Calculated properties

When substitutional Ga on the In site (GaIn) in monoclinic InZn<sub>3</sub>Ca<sub>2</sub> (No. 8) (sublattice concentration 1/4) is calculated with HISS, the average DOS within approximately ±0.4 eV of the Fermi level is 0.362 states/eV per atom.

When Si substituting for Au in Au (Fm-3m) (1 in 27) is calculated with r2SCAN+SOC, the average DOS within approximately ±0.4 eV of the Fermi level is 0.317 states/eV per atom.

We ran HSE12s on substitutional Zr on the Ti site (Zr<sub>Ti</sub>) (site 2 of 3) in rhombohedral VTi<sub>7</sub>C<sub>4</sub> (No. 160) (14.3% Zr doping) and found that its average DOS within approximately ±0.4 eV of the Fermi level is 0.425 states/eV per atom.

We ran PBEsol on substitutional P on the N site (PN) in triclinic AuBa<sub>8</sub>N<sub>2</sub> (No. 2) (sublattice concentration 1/6) and found that its average DOS within approximately ±0.4 eV of the Fermi level is 0.968 states/eV per atom.

We ran mBEEF on a neutral C-on-N antisite defect (CN) (next to 2 Hf and 4 Nb) in monoclinic Nb<sub>3</sub>HfC<sub>2</sub>N<sub>2</sub> (No. 8) (supercell size: 32 atoms) and found that its average DOS within approximately ±0.4 eV of the Fermi level is 0.348 states/eV per atom.

We ran HISS on orthorhombic Al<sub>3</sub>Pt<sub>5</sub> (No. 55) and found that its average DOS within approximately ±0.4 eV of the Fermi level is 0.218 states/eV per atom.

We ran MVS on substitutional Ag on the Ge site (AgGe) in L12 Fe<sub>3</sub>Ge (12.5% Ag doping) and found that its average DOS within approximately ±0.4 eV of the Fermi level is 0.521 states/eV per atom, its spin polarisation of the electronic states near the Fermi level is -22.74 %, its total spin moment m<sub>s</sub> of the cell is 61.52 Bohr magnetons and its largest local spin magnetic moment μ<sub>spin</sub> is 2.692 Bohr magnetons.

We ran r2SCAN+rVV10 on substitutional Sn on the Ga site (Sn<sub>Ga</sub>) (site 2 of 2) in tetragonal Ga<sub>3</sub>V (No. 139) (sublattice concentration 1/27) and found that its average DOS within approximately ±0.4 eV of the Fermi level is 0.286 states/eV per atom.

We ran HSE06 on a neutral vanadium-site vacancy (v<sub>V</sub>) (site 1 of 3) in orthorhombic Rh<sub>5</sub>V<sub>3</sub> (No. 38) (supercell size: 32 atoms) and found that its average DOS within approximately ±0.4 eV of the Fermi level is 0.506 states/eV per atom, its spin polarisation of the electronic states near the Fermi level is 21.90 %, its total spin moment m<sub>s</sub> of the cell is 12.62 Bohr magnetons and its largest local spin magnetic moment μ<sub>spin</sub> is 2.020 Bohr magnetons.

We ran PBEsol on a neutral Ge-on-Au antisite defect (GeAu) in tetragonal AuZrGe<sub>2</sub> (No. 123) (supercell size: 32 atoms) and found that its average DOS within approximately ±0.4 eV of the Fermi level is 0.459 states/eV per atom.

We ran HSE06 on La10Ge3As3 (P-62m) and found that its average DOS within approximately ±0.4 eV of the Fermi level is 0.746 states/eV per atom.

When orthorhombic Al<sub>3</sub>TiRh<sub>12</sub> (No. 42) is calculated with PBEsol, the average DOS within approximately ±0.4 eV of the Fermi level is 0.986 states/eV per atom and the mixing energy relative to Rh<sub>3</sub>Al and Rh<sub>3</sub>Ti in the Pmmn structure is 2.988 meV atom⁻¹.

When a neutral Zr vacancy (site 2 of 5) in HfZr12Zn3 (P4/mmm) (32-atom cell) is calculated with optB88-vdW, the average DOS within approximately ±0.4 eV of the Fermi level is 1.095 states/eV per atom.

We ran OFR2 on monoclinic Ru<sub>4</sub>Ca<sub>2</sub>Ba<sub>6</sub>O<sub>17</sub>Cl (No. 12) and found that its average DOS within approximately ±0.4 eV of the Fermi level is 0.597 states/eV per atom.

We ran r2SCAN on Ga substituting for Al in CoNiCuAl (F-43m) (1 in 8) and found that its average DOS within approximately ±0.4 eV of the Fermi level is 0.821 states/eV per atom.

We ran PBEsol on cubic PbZn<sub>3</sub>Se<sub>4</sub> (No. 221) and found that its average DOS within approximately ±0.4 eV of the Fermi level is 0.174 states/eV per atom and its ω<sub>max</sub>(Γ) of the simulation cell is 197.0 1/cm.

We ran r2SCAN+SOC on substitutional Ga on the Au site (GaAu) in tetragonal Au<sub>2</sub>YMg<sub>2</sub> (No. 139) (sublattice concentration 1/10) and found that its average DOS within approximately ±0.4 eV of the Fermi level is 0.482 states/eV per atom.

When substitutional Tl on the Al site (TlAl) in cubic AlAg<sub>7</sub> (No. 225) (sublattice concentration 1/4) is calculated with MS-PBEl (remark: doubtful), the average DOS within approximately ±0.4 eV of the Fermi level is 0.249 states/eV per atom.

When substitutional Cd on the Sn site (CdSn) (10-fold site) in hexagonal Sn<sub>3</sub>Pt<sub>2</sub> (No. 194) (16.7% Cd doping) is calculated with PBEsol, the average DOS within approximately ±0.4 eV of the Fermi level is 0.315 states/eV per atom.

When tetragonal Zn<sub>4</sub>Pt<sub>4</sub>Sr<sub>3</sub> (No. 121) is calculated with PBEsol, the average DOS within approximately ±0.4 eV of the Fermi level is 0.348 states/eV per atom.

When trigonal In<sub>6</sub>Ag<sub>3</sub>Sr<sub>2</sub> (No. 157) is calculated with r2SCAN, the average DOS within approximately ±0.4 eV of the Fermi level is 0.396 states/eV per atom.

We ran r2SCAN+SOC on orthorhombic MoV<sub>2</sub>Si (No. 40) and found that its average DOS within approximately ±0.4 eV of the Fermi level is 0.772 states/eV per atom.

When a neutral Ni-on-Al antisite defect (NiAl) (site 1 of 6) in monoclinic Al<sub>6</sub>Ni<sub>3</sub>NbTa<sub>2</sub> (No. 8) (supercell size: 36 atoms) is calculated with optB88-vdW, the average DOS within approximately ±0.4 eV of the Fermi level is 0.666 states/eV per atom.

We ran vdW-DF3-opt1 on rhombohedral Ni<sub>3</sub>Co<sub>6</sub>MoTi<sub>2</sub> (No. 160) and found that its average DOS within approximately ±0.4 eV of the Fermi level is 0.990 states/eV per atom.